compound	space group	theory	G [GPa]	modulus of elasticity in tension [GPa]
AlRhBr<sub>2</sub>Cl<sub>4</sub>	P-1, triclinic	r²SCAN+rVV10	9	22
BaSrTh2Sc4Pt2Ge2N2	Pmma	DFT (r2SCAN)	38	93